We ran r2SCAN+U on zinc manganese iron oxide (Zn3MnFe8O16) (space group R3m) (temperature: 300) (remark: without scattering by spins) and found that its mean lattice thermal conductivity with one isotope of each element at 300 K by the Boltzmann equation in r2SCAN+U is 18.11 W/(m K).